A freestanding sheet of indium(III) telluride (In<sub>2</sub>Te<sub>3</sub>) (in-plane ε<sub>xx</sub> = ε<sub>yy</sub> = +2.25%) was studied in SevenNet-0 (machine-learned potential), where its strain energy equals 5.528 meV per atom and its average in-plane stress (tensile positive) equals 1.172 N/m.

GeSi2O6 (space group C222) (-2.25% biaxial strain in the (001) plane, other dimensions held) was studied in rigid-ion Morse (force field), where its strain energy equals 12.95 meV per atom and its half-trace of the in-plane stress tensor (compression negative) equals -6.412 GPa.

Within DFT (LDA), Ti<sub>2</sub>ZrS<sub>3</sub>Se<sub>3</sub> (space group P3m1) (uniaxial strain ε = +3% along [1-100]) is found to have a strain energy of 6.160 meV per atom and a longitudinal stress in uniaxial tension (+) or compression (−) of 3.292 GPa.

AuIn<sub>2</sub>Sn<sub>2</sub> (space group C2/c) (uniaxial strain ε = +2.4% along [001]) was studied in DFT-r2SCAN (remark: doubtful), where its strain energy equals 1.330 meV per atom.